First-principles data

With HSE06 with spin–orbit coupling, we obtain for InGa2As3 in Cc a ni at 600 K of 8.5e+14 cm^-3 and a ni at 900 K of 3.4e+16 cm^-3.
With HSE06 with spin–orbit coupling, we obtain for Ca2MgBiN in P4/mmm a ni at 300 K of 1.6e+19 cm^-3, a ni at 600 K of 2.4e+19 cm^-3 and a ni at 900 K of 3.7e+19 cm^-3.
With HSE06 with spin–orbit coupling, we obtain for orthorhombic Cu3AsS4 in No. 31 a ni at 600 K of 6.6e+15 cm^-3 and a ni at 900 K of 3.8e+17 cm^-3.
Calculations on tetragonal In2Te5 in No. 87 with r2SCAN with spin–orbit coupling (remark: The undoped crystal's own electrons and holes change the coefficient by 10 μV/K or more up to 10¹⁸ per cm³ at 900 K, and the second set's often at heavier doping and lower temperature too. Those values hang on the gap, and on giving electrons and holes the same relaxation time. r2SCAN usually makes a gap too narrow. HSE06 gives these bands a gap of 1.45 eV) yield a ni at 600 K of 1.7e+15 cm^-3 and a ni at 900 K of 1.6e+17 cm^-3.
With HSE06 with spin–orbit coupling, we obtain for orthorhombic AuYBaTeSe2 in No. 63 a ni at 900 K of 1.3e+16 cm^-3.
With HSE06 with spin–orbit coupling, we obtain for CaAl2Si2-type Mg2BaAs2 a ni at 900 K of 6.2e+15 cm^-3.
Calculations on LiBaSb in P63/mmc with r2SCAN with spin–orbit coupling (remark: The undoped crystal's own electrons and holes change the coefficient by 10 μV/K or more up to 10¹⁸ per cm³ at 900 K, and the second set's often at heavier doping and lower temperature too. Those values hang on the gap, and on giving electrons and holes the same relaxation time. r2SCAN usually makes a gap too narrow. HSE06 gives these bands a gap of 1.04 eV) yield a ni at 600 K of 9.3e+15 cm^-3 and a ni at 900 K of 3.4e+17 cm^-3.
With r2SCAN with spin–orbit coupling, we obtain for tetragonal CdCu2SiSe4 in No. 121 (remark: The undoped crystal's own electrons and holes change the coefficient by 10 μV/K or more up to 10¹⁹ per cm³ at 900 K, and the second set's often at heavier doping and lower temperature too. Those values hang on the gap, and on giving electrons and holes the same relaxation time. r2SCAN usually makes a gap too narrow. HSE06 gives these bands a gap of 1.45 eV) a ni at 600 K of 2.2e+16 cm^-3 and a ni at 900 K of 5e+17 cm^-3.
With r2SCAN with spin–orbit coupling, we obtain for monoclinic CaAs2 in No. 11 (remark: The undoped crystal's own electrons and holes change the coefficient by 10 μV/K or more up to 10¹⁹ per cm³ at 300 K, up to 10¹⁹ at 600 K and up to 10²⁰ at 900 K, and the second set's often at heavier doping and lower temperature too. Those values, of which some even have their sign reversed, hang on the overlap, and on giving electrons and holes the same relaxation time. r2SCAN can close a real gap) a ni at 300 K of 4.1e+18 cm^-3, a ni at 600 K of 1.6e+19 cm^-3 and a ni at 900 K of 4.2e+19 cm^-3.
With r2SCAN with spin–orbit coupling, we obtain for rhombohedral NdCsTe2 in No. 166 a ni at 600 K of 3.2e+14 cm^-3 and a ni at 900 K of 3.8e+16 cm^-3.
Calculations on monoclinic Al2Se5 in No. 12 with r2SCAN with spin–orbit coupling yield a ni at 900 K of 9.5e+15 cm^-3.
Calculations on BaSrPdO3 in C2/m with r2SCAN with spin–orbit coupling (remark: The undoped crystal's own electrons and holes change the coefficient by 10 μV/K or more up to 10¹⁹ per cm³ at 600 K and up to 10²⁰ at 900 K, and the second set's often at heavier doping and lower temperature too. Those values, of which some even have their sign reversed, hang on the gap, and on giving electrons and holes the same relaxation time. r2SCAN usually makes a gap too narrow. HSE06 gives these bands a gap of 2.01 eV) yield a ni at 300 K of 2.8e+15 cm^-3, a ni at 600 K of 1.7e+18 cm^-3 and a ni at 900 K of 1.8e+19 cm^-3.
With r2SCAN with spin–orbit coupling, we obtain for tetragonal MgCu2SiTe4 in No. 121 (remark: The undoped crystal's own electrons and holes change the coefficient by 10 μV/K or more up to 10¹⁸ per cm³ at 900 K, and the second set's often at heavier doping and lower temperature too. Those values hang on the gap, and on giving electrons and holes the same relaxation time. r2SCAN usually makes a gap too narrow. HSE06 gives these bands a gap of 1.37 eV) a ni at 600 K of 9.4e+15 cm^-3 and a ni at 900 K of 3.8e+17 cm^-3.
Calculations on Sr2Pd3P3 in Immm with r2SCAN with spin–orbit coupling (remark: The undoped crystal's own electrons and holes change the coefficient by 10 μV/K or more up to 10²¹ per cm³ at 300 K, up to 10²¹ at 600 K and up to 10²¹ at 900 K, and the second set's often at heavier doping and lower temperature too. Those values, of which some even have their sign reversed, hang on the overlap, and on giving electrons and holes the same relaxation time. r2SCAN can close a real gap. HSE06 gives these bands no gap) yield a ni at 300 K of 3.8e+21 cm^-3, a ni at 600 K of 3.8e+21 cm^-3 and a ni at 900 K of 3.8e+21 cm^-3.
With r2SCAN with spin–orbit coupling, we obtain for rhombohedral Sn2AgTeS3 in No. 166 (remark: The undoped crystal's own electrons and holes change the coefficient by 10 μV/K or more up to 10¹⁹ per cm³ at 300 K, up to 10²⁰ at 600 K and up to 10²¹ at 900 K, and the second set's often at heavier doping and lower temperature too. Those values, of which some even have their sign reversed, hang on the gap, and on giving electrons and holes the same relaxation time. r2SCAN usually makes a gap too narrow. HSE06 gives these bands a gap of 0.49 eV) a ni at 300 K of 3.4e+18 cm^-3, a ni at 600 K of 4.3e+19 cm^-3 and a ni at 900 K of 1.2e+20 cm^-3.
Calculations on β-Pt2Si with r2SCAN with spin–orbit coupling (remark: The undoped crystal's own electrons and holes change the coefficient by 10 μV/K or more up to 10²¹ per cm³ at 300 K, up to 10²¹ at 600 K and up to 10²¹ at 900 K, and the second set's often at heavier doping and lower temperature too. Those values hang on the overlap, and on giving electrons and holes the same relaxation time. HSE06 gives these bands no gap) yield a ni at 300 K of 1.8e+21 cm^-3, a ni at 600 K of 1.9e+21 cm^-3 and a ni at 900 K of 1.9e+21 cm^-3.
With r2SCAN with spin–orbit coupling, we obtain for tetragonal BaTe3 in No. 113 (remark: The undoped crystal's own electrons and holes change the coefficient by 10 μV/K or more up to 10¹⁹ per cm³ at 900 K, and the second set's often at heavier doping and lower temperature too. Those values hang on the gap, and on giving electrons and holes the same relaxation time. r2SCAN usually makes a gap too narrow. HSE06 gives these bands a gap of 1.38 eV) a ni at 600 K of 1.3e+16 cm^-3 and a ni at 900 K of 6.8e+17 cm^-3.
Calculations on orthorhombic Ga2Sr3P4 in No. 58 with r2SCAN with spin–orbit coupling (remark: The undoped crystal's own electrons and holes change the coefficient by 10 μV/K or more up to 10¹⁹ per cm³ at 900 K, and the second set's often at heavier doping and lower temperature too. Those values hang on the gap, and on giving electrons and holes the same relaxation time. r2SCAN usually makes a gap too narrow. HSE06 gives these bands a gap of 1.20 eV) yield a ni at 600 K of 2.9e+16 cm^-3 and a ni at 900 K of 7.5e+17 cm^-3.
Calculations on rhombohedral HoTlSe2 in No. 166 with r2SCAN with spin–orbit coupling yield a ni at 900 K of 2.2e+16 cm^-3.
With r2SCAN with spin–orbit coupling, we obtain for tetragonal MgAs4 in No. 92 (remark: The undoped crystal's own electrons and holes change the coefficient by 10 μV/K or more up to 10¹⁸ per cm³ at 900 K, and the second set's often at heavier doping and lower temperature too. Those values hang on the gap, and on giving electrons and holes the same relaxation time. r2SCAN usually makes a gap too narrow. HSE06 gives these bands a gap of 1.45 eV) a ni at 600 K of 3.7e+15 cm^-3 and a ni at 900 K of 2.8e+17 cm^-3.
Calculations on monoclinic GaBa2GeN in No. 11 with r2SCAN with spin–orbit coupling (remark: The undoped crystal's own electrons and holes change the coefficient by 10 μV/K or more up to 10¹⁹ per cm³ at 300 K, up to 10²⁰ at 600 K and up to 10²⁰ at 900 K, and the second set's often at heavier doping and lower temperature too. Those values hang on the gap, and on giving electrons and holes the same relaxation time. r2SCAN usually makes a gap too narrow. HSE06 gives these bands a gap of 0.37 eV) yield a ni at 300 K of 2.6e+18 cm^-3, a ni at 600 K of 2.1e+19 cm^-3 and a ni at 900 K of 5.5e+19 cm^-3.
With r2SCAN with spin–orbit coupling, we obtain for tetragonal Zn2TeS in No. 115 a ni at 600 K of 9.8e+13 cm^-3 and a ni at 900 K of 1.1e+16 cm^-3.
With HSE06 with spin–orbit coupling, we obtain for monoclinic ScAgBaS3 in No. 11 a ni at 900 K of 2.7e+15 cm^-3.
With r2SCAN with spin–orbit coupling, we obtain for Mg3HgTe4 in P-43m a ni at 900 K of 1.1e+16 cm^-3.